Computed values

* triclinic Si₃Ge₅O₁₆ in P1: HSE06 hybrid DFT (remark: doubtful: it includes the strain energy of another functional's geometry) energy of mixing from SiO2 and GeO2 in the C2/c structure 7.264 meV/atom